Simulation summary

## Ir-Mn compound IrMn8 (I4/mmm, tetragonal)
r2SCAN results
remark: not the ground state; doubtful
modulus of rigidity (Hill average): 154.4 GPa
Young's modulus (Voigt–Reuss–Hill average): 398.5 GPa
elastic stiffness c11: 561.6 GPa
elastic stiffness c12: 138.4 GPa
elastic stiffness c13: 250.0 GPa
elastic stiffness c33: 450.8 GPa

## YIrGe2 (yttrium iridium germanide) (Cmcm, orthorhombic), under 3 GPa pressure
HSE06 results
calculated E_gap: 0.00 eV